Simulation summary

- the reaction CHCHCCHCCH* → CHCCHCCH* + CH* on Ir(100): RPBE//rev-vdW-DF2 E_TS − E_IS, with the adsorbed reactant as initial state 1.08 eV
- H transfer from adsorbed CH3CH(CH3)NCHCHNC(CH3)CH3 to the Ni/Si-terminated NiSi(010) surface (unit cell with b < a < c) to give CH3CH(CH3)NCHCHNC(CH2)CH3* and H*: rev-vdW-DF2 (remark: this method missed its lab check) E_TS − E_IS, with the adsorbed reactant as initial state 0.89 eV